Calculated properties

Task: estimate the r2SCAN result for the (221) face of sodium titanium nitride (NaTi2N3) in Cmc21, orthorhombic.
Answer: surface energy 1.64 J/m²

Task: estimate the r2SCAN result for the (100) face of Mg-W-Ru compound Mg4W13Ru12 in I-43m, cubic.
Answer: surface energy 2.59 J/m²

Q: What does r2SCAN give for the Zn2Ge3Ta2O13(101) surface in P-1, triclinic?
A: The surface energy is 1.06 J/m².

Q: What does r2SCAN give for the (1-20) surface of AgInZrF8 in P-1?
A: The surface energy is 0.42 J/m².